Simulation summary

[detailed balance with unit sticking on rev-vdW-DF2] Al(CH3CH(CH2)CH3)2(iPr-amd) adsorbed on Al-terminated θ-CuAl2(001), iPr-amd: N,N'-diisopropylacetamidinate (remark: this method missed its lab check on binding energies): log10 of the desorption rate constant in s⁻¹ at 200 °C = 7.5, log10 of the desorption rate constant in s⁻¹ at 300 °C = 9.5, log10 of the desorption rate constant in s⁻¹ at 400 °C = 10.8
[r²SCAN-D4/SMD//B3LYP-D4] H3PO4 + SiH2(GeH3)2 → P(O)(OH)2(OSiH2GeH3) + GeH4 (in water), 1 molar in pure water, molecules treated as undissociated, explicit solvent omitted (remark: checked against only a few measurements): Δ_rG(25 °C) = -48.4 kJ/mol
[a mean-field microkinetic model on optB88-vdW//rev-vdW-DF2 (worse than guessing on published processes)] thermal ALD cycle Mo(CO)6 / purge / N2H4 / purge for Mo on Mo(110), doses: 10 Pa for 2 s then 100 Pa for 10 s, with 5 s purges (remark: this model missed its lab check; the model has no sink for the precursor's carbon, so any that stays limits growth; saturation is unsure, as dense layers rebuild the surface; unlimited, CVD-like growth from an endless supply of gas, with solid MoN favoured): net GPC (Mo, 400 °C) = 15000 atoms/nm²
[transition-state theory on HSE06-D3(BJ)//r²SCAN+rVV10] amorphous SiO2 with 4.1 OH per nm², reaction [C8H17O3P]H* + RuO4 → [C8H17O3P]ORuO2(OH)* at a full inhibitor layer of octylphosphonic acid (bound by OctPO3H2 + OH* → PC8H18O3* + H2O; 4.1 per nm²), less one molecule per cell,, 1.45 nm² cell, gas at 10 Pa (remark: not checked against measurements; an unconfirmed saddle; one patch of a glass that a learned potential made; the reference layer relaxed to a lower form; the slab has a lower form; with estimated vibrations): Arrhenius activation energy referenced to the adsorbed state at 250 °C = 1.15 eV, log k (base 10, k in s⁻¹) for the surface reaction from the adsorbed state at 250 °C = 0.9, log10 of the back-reaction rate constant in s⁻¹ at 250 °C = -10.4, log10 of the reactive sticking probability at 250 °C = -10.0
[transition-state theory on optB88-vdW//r²SCAN+rVV10] bare Cu(111) surface, reaction Hf(OtBu)4 → C16H35HfO4* + H* (by C-H scission; Hf(OtBu)4 = tetrakis(tert-butoxo)hafnium) at a full inhibitor layer of aniline (bound by aniline → C6H6N* + ½ H2; 5.4 per nm²), less one molecule per cell,, A = 1.48 nm², P = 10 Pa (remark: not checked against measurements; with estimated vibrations): Arrhenius activation energy referenced to the adsorbed state at 250 °C = 3.07 eV, log k (base 10, k in s⁻¹) for the surface reaction from the adsorbed state at 250 °C = -18.0, log10 of the back-reaction rate constant in s⁻¹ at 250 °C = 9.1, log10 of the reactive sticking probability at 250 °C = -28.7
[transition-state theory on r²SCAN+rVV10] non-crystalline Al2O3 with 7.2 surface OH groups per square nanometer, reaction [C6H6N]* + MoOF4 → F* + [C6H6N]MoOF3 at a full inhibitor layer of aniline (bound by aniline + OH* → C6H6N* + H2O; 4.5 per nm²), A = 1.11 nm², P = 10 Pa (remark: not checked against measurements; from a constrained structure, not a true saddle; in the adsorbed product the ligand only bridges to the surface; one patch of a glass that a learned potential made; the slab has a lower form; the top may be a constrained point on the way into the layer; with estimated vibrations): log10 of the net rate per site in s⁻¹ at 250 °C, ignoring competing reactions = -4.1, log10 of the net rate per site in s⁻¹ at 400 °C, ignoring competing reactions = -3.2, log10 of the net rate per site in s⁻¹ at 550 °C, ignoring competing reactions = -2.5
[r²SCAN-D4/SMD//B3LYP-D4] aqueous oxidation of the Si-Si bond of SiF-Si across the dimer of a nine-atom cage cut from Si(100) and capped with H (a cluster model of silicon) by HO2⁻, 1 M etchant, +3 explicit H2O, multi-step oxidation (remark: this method missed its lab check; the change with temperature is unreliable): log10 of the Eyring rate constant per bond (s⁻¹) at 80 °C and 1 M etchant = 6.0
[a collision-limit estimate on ωB97M-V//PBE0-D3(BJ)] gas-phase reaction Mo(cod)(CO)4 → Mo(cod)(CO)3 + CO, cod: 1,5-cyclooctadiene (remark: not checked against measurements): log₁₀ of the upper-bound high-pressure-limit rate coefficient in s⁻¹ at 200 °C = 2.1, log₁₀ of the upper-bound high-pressure-limit rate coefficient in s⁻¹ at 300 °C = 4.9, log₁₀ of the upper-bound high-pressure-limit rate coefficient in s⁻¹ at 400 °C = 6.9
[r²SCAN on HSE06 geometries] monoclinic InGaZnO4 (P2/m, No. 10), Zn–H complex (Zn_{Ga}–H_{i}), Ga and Zn ordered in rows, charge +1, spin 1/2, about C1 symmetry, nucleus: O with 2 Ga at 1.90 to 2.14 Å and 2 Zn at 1.98 to 2.02 Å, 2.62 Å from the atom with the most spin (remark: in a test radical the isotropic part was over 25% off the all-electron value): ¹⁷O isotropic hyperfine coupling constant = -9.25 MHz, axial component of the ¹⁷O hyperfine tensor, (A∥ − A_iso)/2 = -11.2 MHz
[LAK ΔSCF on r²SCAN geometries] amorphous phase of In-Ga-Zn-O with 3:1:1 cation stoichiometry, O atom (of those within 4 Å) whose 1s level changes most at interstitial H (charge -1) (remark: not checked against measurements; a learned potential made the glass; without the cell's charged background, about 0.2 eV higher per unit of positive charge; most sites include a lasting rearrangement of the glass; most sites probably have a lower form): mean O 1s binding energy of 16 sites minus that of all O atoms in the defect-free film = -0.39 eV, O 1s binding energy minus its mean over O atoms in the defect-free film, lowest of 16 sites = -0.91 eV, highest O 1s core-level shift among 16 sites, relative to the mean O 1s binding energy of the defect-free film = 0.71 eV
[r²SCAN] amorphous In-Ga-Zn oxide (In:Ga:Zn = 1:2:1), O atom (bonded to 1 In and 2 Ga; to 2 In and 1 Ga without the defect; 1.84 Å from the defect) at an O vacancy holding one H (charge -1; as H on metal; the missing O was bonded to 1 In, 1 Ga and 1 Zn; nearest metals In at 2.0 Å, Zn at 2.1 Å, Ga at 2.6 Å, Ga at 3.2 Å and Zn at 3.5 Å) (remark: such values missed their lab check; a learned potential made the glass; metals trap two of the electrons, and in HSE06 such forms are almost never as stable as charge +1; includes a lasting rearrangement of the glass): ¹⁷O C_Q = 3.03 MHz, asymmetry parameter of the nuclear quadrupole interaction = 0.50
[HISS] monoclinic HfO2 (P21/c, No. 14), interstitial C, N↑ − N↓ equivalent to 1 μB at q = +3 and 0 μB at q = +2, higher-lying local minimum at q = +3 (remark: one charge is never the lowest (negative U); this method missed its lab check): (2+/3+) CTL above the VBM = 1.29 eV, (2+/3+) CTL below the CBM = 5.28 eV
[B2GP-PLYP-D3(BJ)//ωB97X-D3(BJ)] dissociative electron attachment to gas-phase MoF producing Mo⁻ and F (remark: not checked against measurements): thermochemical reaction threshold ΔE(0 K) = 4.27 eV
[DLPNO-CCSD(T)/CBS//B3LYP-D4 plus ωB97M-V/SMD solvation] wet-etch step in which aqueous OH⁻ breaks the Si-N bond of the SiCN cluster model Si(OH)3-NHCH3, 3 additional explicit water molecules, 1 M etchant, associative mechanism (remark: this method missed its lab check; ωB97M-V's Si-N barriers are far below those from measured etch rates): Gibbs free energy barrier at 25 °C (largest rise from the reactants or any preceding minimum) = 49.5 kJ/mol, log10 of the Eyring rate constant per bond (s⁻¹) at 25 °C and 1 M etchant = 4.1
[LAK on r²SCAN geometries] amorphous In2O3, O atom (bonded to 3 In; 3.92 Å from the defect) at interstitial H (charge -1; as H on metal; nearest metals In at 2.0 Å, In at 2.0 Å, In at 2.6 Å, In at 2.8 Å and In at 3.4 Å) (remark: such values missed their lab check; a learned potential made the glass; usually not the lowest form at this charge): ¹⁷O C_Q = 5.26 MHz
[r²SCAN+rVV10//rev-vdW-DF2] H2O adsorbed on Ir(211) (remark: the same calculation in rev-vdW-DF2 missed its lab check): E_ad (negative = bound) = -0.90 eV